Calculations on vacancy-ordered double perovskite cesium hafnium bromide [Fm-3m] (gap: HSE06, wavelength: 589, thickness: 500) with r²SCAN+rVV10 with independent particles and HSE06's gap yield a spread of the absorption onset energy E_onset between polarisations of 0.00 eV, an α at λ = 589 nm of 0.00 per μm, an ε_∞ (IPA) of 3.54 and an Abbe value of 23.5. With r²SCAN+rVV10 with independent particles and HSE06's gap, we obtain for InCl [Cmcm] (gap: HSE06, wavelength: 450, thickness: 500) a spread of the absorption onset energy E_onset between polarisations of 0.95 eV, an α at λ = 450 nm of 10.93 per μm, a maximum theoretical power conversion efficiency (PCE) of a solar absorber layer 500 nm thick of 20.5 % and an ε_∞ (IPA) of 6.40. Calculations on pyrite-type magnesium ditelluride (gap: HSE06, wavelength: 500, thickness: 500) with r²SCAN with independent particles and HSE06's gap yield a spread of the absorption onset energy E_onset between polarisations of 0.00 eV, an α at λ = 500 nm of 13.39 per μm, a maximum theoretical power conversion efficiency (PCE) of a solar absorber layer 500 nm thick of 12.1 % and an ε_∞ (IPA) of 8.40. With r²SCAN with independent particles and G0W0's gap, we obtain for Ca3As4 [Fdd2] (gap: G0W0, wavelength: 589, thickness: 500) a spread of the absorption onset energy E_onset between polarisations of 0.18 eV, an α at λ = 589 nm of 30.93 per μm, a maximum theoretical power conversion efficiency (PCE) of a solar absorber layer 500 nm thick of 21.9 % and an ε_∞ (IPA) of 10.86. With r²SCAN with independent particles and HSE06's gap, we obtain for K2Ga2GeAs4 [Ibam] (gap: HSE06, wavelength: 808, thickness: 500) a spread of the absorption onset energy E_onset between polarisations of 0.18 eV, an α at λ = 808 nm of 0.03 per μm, a maximum theoretical power conversion efficiency (PCE) of a solar absorber layer 500 nm thick of 12.1 % and an ε_∞ (IPA) of 8.35. Calculations on ZnSc2S4 [Fd-3m] (gap: G0W0, wavelength: 480, thickness: 500) with r²SCAN+rVV10 with independent particles and G0W0's gap yield a spread of the absorption onset energy E_onset between polarisations of 0.00 eV, an α at λ = 480 nm of 0.48 per μm, a maximum theoretical power conversion efficiency (PCE) of a solar absorber layer 500 nm thick of 9.3 % and an ε_∞ (IPA) of 6.08. Calculations on Cs3PO3S [P21/m] (gap: HSE06, wavelength: 589, thickness: 500) with r²SCAN with independent particles and HSE06's gap yield a spread of the absorption onset energy E_onset between polarisations of 0.18 eV, an α at λ = 589 nm of 0.00 per μm, an ε_∞ (IPA) of 3.07 and an Abbe value of 36.8. Calculations on BiMnO3 [C2/c] (gap: HSE06, wavelength: 589, thickness: 500) with r²SCAN+U with independent particles and HSE06's gap yield a spread of the absorption onset energy E_onset between polarisations of 0.07 eV, an α at λ = 589 nm of 7.86 per μm, a maximum theoretical power conversion efficiency (PCE) of a solar absorber layer 500 nm thick of 26.9 % and an ε_∞ (IPA) of 7.13. Calculations on rubidium zirconate [Cmc21] (gap: G0W0, wavelength: 589, thickness: 500) with r²SCAN with independent particles and G0W0's gap yield a spread of the absorption onset energy E_onset between polarisations of 0.69 eV, an α at λ = 589 nm of 0.00 per μm, an ε_∞ (IPA) of 2.96 and an Abbe value of 51.0. With r²SCAN with independent particles and G0W0's gap, we obtain for Ba2ZnAs2 [Ibam] (gap: G0W0, wavelength: 589, thickness: 500) a spread of the absorption onset energy E_onset between polarisations of 0.11 eV, an α at λ = 589 nm of 5.12 per μm, a maximum theoretical power conversion efficiency (PCE) of a solar absorber layer 500 nm thick of 25.7 % and an ε_∞ (IPA) of 8.67. With r²SCAN with independent particles and HSE06's gap, we obtain for ordered Ga0.5Al0.5GeTe [R3m] (gap: HSE06, wavelength: 808, thickness: 500) a spread of the absorption onset energy E_onset between polarisations of 0.31 eV, an α at λ = 808 nm of 0.25 per μm, a maximum theoretical power conversion efficiency (PCE) of a solar absorber layer 500 nm thick of 20.4 % and an ε_∞ (IPA) of 9.37. Calculations on Na2SrSe2 [P-3m1] (gap: G0W0, wavelength: 589, thickness: 500) with r²SCAN+rVV10 with independent particles and G0W0's gap yield a spread of the absorption onset energy E_onset between polarisations of 0.01 eV, an α at λ = 589 nm of 0.00 per μm, an ε_∞ (IPA) of 3.80 and an Abbe value of 21.4. With r²SCAN with independent particles and G0W0's gap, we obtain for hexagonal perovskite Ba5Ta4O15 (gap: G0W0, wavelength: 589, thickness: 500) a spread of the absorption onset energy E_onset between polarisations of 0.06 eV, an α at λ = 589 nm of 0.00 per μm, an ε_∞ (IPA) of 4.10 and an Abbe value of 40.7. Calculations on MgIn2Te4 [I-4] (gap: HSE06, wavelength: 589, thickness: 500) with r²SCAN+rVV10 with independent particles and HSE06's gap yield a spread of the absorption onset energy E_onset between polarisations of 0.05 eV, an α at λ = 589 nm of 1.68 per μm, a maximum theoretical power conversion efficiency (PCE) of a solar absorber layer 500 nm thick of 20.8 % and an ε_∞ (IPA) of 7.64. With r²SCAN with independent particles and G0W0's gap, we obtain for β-calcium nitride (gap: G0W0, wavelength: 589, thickness: 500) a spread of the absorption onset energy E_onset between polarisations of 0.03 eV, an α at λ = 589 nm of 3.46 per μm, a maximum theoretical power conversion efficiency (PCE) of a solar absorber layer 500 nm thick of 21.9 % and an ε_∞ (IPA) of 5.61. With r²SCAN+rVV10 with independent particles and G0W0's gap, we obtain for spinel Y2CdSe4 (gap: G0W0, wavelength: 589, thickness: 500) a spread of the absorption onset energy E_onset between polarisations of 0.00 eV, an α at λ = 589 nm of 1.06 per μm, a maximum theoretical power conversion efficiency (PCE) of a solar absorber layer 500 nm thick of 16.2 % and an ε_∞ (IPA) of 5.79. Calculations on Rb2TeSe4 [C2/m] (gap: G0W0, wavelength: 589, thickness: 500) with r²SCAN+rVV10 with independent particles and G0W0's gap yield a spread of the absorption onset energy E_onset between polarisations of 0.27 eV, an α at λ = 589 nm of 1.42 per μm, a maximum theoretical power conversion efficiency (PCE) of a solar absorber layer 500 nm thick of 19.1 % and an ε_∞ (IPA) of 7.15. With r²SCAN+rVV10 with independent particles and HSE06's gap, we obtain for CsAu3S2 [P-3m1] (gap: HSE06, wavelength: 1550, thickness: 500) a spread of the absorption onset energy E_onset between polarisations of 0.06 eV, an α at λ = 1550 nm of 0.00 per μm, a maximum theoretical power conversion efficiency (PCE) of a solar absorber layer 500 nm thick of 8.1 % and an ε_∞ (IPA) of 5.94. Calculations on BaAlH5 [Pna21] (gap: G0W0, wavelength: 589, thickness: 500) with r²SCAN with independent particles and G0W0's gap yield a spread of the absorption onset energy E_onset between polarisations of 0.32 eV, an α at λ = 589 nm of 0.00 per μm, an ε_∞ (IPA) of 3.75 and an Abbe value of 28.9. Calculations on LaNb3O6 [Cm] (gap: HSE06, wavelength: 589, thickness: 500) with r²SCAN with independent particles and HSE06's gap yield a spread of the absorption onset energy E_onset between polarisations of 0.16 eV, an α at λ = 589 nm of 0.00 per μm, a maximum theoretical power conversion efficiency (PCE) of a solar absorber layer 500 nm thick of 13.7 % and an ε_∞ (IPA) of 7.70. Calculations on SrCaFe2O4 [I-42m] (gap: own, wavelength: 589, thickness: 500) with r²SCAN+U+rVV10 with independent particles and r²SCAN+U+rVV10's gap yield a spread of the absorption onset energy E_onset between polarisations of 0.86 eV, an α at λ = 589 nm of 2.99 per μm, a maximum theoretical power conversion efficiency (PCE) of a solar absorber layer 500 nm thick of 18.3 % and an ε_∞ (IPA) of 4.90. With r²SCAN with independent particles and HSE06's gap, we obtain for cesium hexachlorotantalate [C2/c] (gap: HSE06, wavelength: 589, thickness: 500) a spread of the absorption onset energy E_onset between polarisations of 0.04 eV, an α at λ = 589 nm of 0.00 per μm, a maximum theoretical power conversion efficiency (PCE) of a solar absorber layer 500 nm thick of 0.0 %, an ε_∞ (IPA) of 3.68 and an Abbe value of 16.6. With r²SCAN with independent particles and G0W0's gap, we obtain for ordered Li2Zr0.5Ti0.5O3 [C2] (gap: G0W0, wavelength: 589, thickness: 500) a spread of the absorption onset energy E_onset between polarisations of 0.07 eV, an α at λ = 589 nm of 0.00 per μm, an ε_∞ (IPA) of 3.86 and an Abbe value of 37.2. Calculations on BaSi5PN9 [Cm] (gap: G0W0, wavelength: 589, thickness: 500) with r²SCAN with independent particles and G0W0's gap yield a spread of the absorption onset energy E_onset between polarisations of 0.30 eV, an α at λ = 589 nm of 0.00 per μm, an ε_∞ (IPA) of 3.80 and an Abbe value of 53.2.